Within DFT-HSE06, monoclinic (P21/c) ZrO2 with Zn on 3.12% of the cation sites and compensating vacancies on 1.56% of the O sites (stress-free, one quasi-random Zr31ZnO63 cell) (remark: not checked against measurements) is found to have a calculated band gap E_g (counting any defect levels) of 5.32 eV.

wurtzite AlN with Mg on 8.33% of the cation sites and Zr on 8.33% of the cation sites ((0001) film at +2% biaxial strain, one quasi-random Al40Mg4Zr4N48 cell) was studied in r2SCAN+rVV10 (remark: the same calculation in HSE06 missed its lab check), where its calculated band gap E_g (counting any defect levels) equals 2.83 eV.

Pca2₁ Hf0.5Zr0.5O2 with 6.25% Ga on cation sites, compensated by vacancies on 1.56% of O sites ((111) film at 0% biaxial strain, one quasi-random Hf15Zr15Ga2O63 cell, uniform polarization reversal with the polar and spacer layers swapping roles) was studied in HSE06 on r2SCAN+rVV10 geometries, where its calculated band gap E_g (at the transition state) equals 5.28 eV.

Within r2SCAN+rVV10, antipolar orthorhombic (Pbca) Hf0.5Zr0.5O2 with Nb on 12.5% of the cation sites and compensating vacancies on 3.12% of the cation sites (stress-free, one quasi-random Zr14Hf13Nb4O64 cell) (remark: not checked against measurements) is found to have a calculated band gap E_g (counting any defect levels) of 3.27 eV.

anatase TiO2 ((001) film strained 50% of the way to the lattice of SrRuO3, space group I41/amd) was studied in G0W0@PBEsol on r2SCAN+rVV10 geometries (remark: not checked against measurements), where its calculated band gap E_g equals 3.71 eV.

rutile TiO2 with 1 Ti replaced by Ga and 1 interstitial hydrogen in a supercell of 16 formula units (lowest arrangement found, stress-free, space group P1) was studied in DD-PBE0 on r2SCAN+rVV10 geometries (remark: not checked against measurements; the rutile cell can't hold a distortion that may lower it), where its calculated band gap E_g equals 3.18 eV.

Within HSE06 on r2SCAN+rVV10 geometries, wurtzite AlN with Ga on 33.3% of the cation sites (stress-free, one quasi-random Al32Ga16N48 cell, uniform polarization reversal through the layered hexagonal structure) is found to have a calculated band gap E_g (at the transition state) of 3.94 eV.

Within HSE06 on r2SCAN+rVV10 geometries, Pca2₁ HfO2 with Y on 6.25% and Ta on 6.25% of the cation sites ((001) film at +2% biaxial strain, one quasi-random Hf28Y2Ta2O64 cell) (remark: not checked against measurements) is found to have a calculated band gap E_g (counting any defect levels) of 5.38 eV.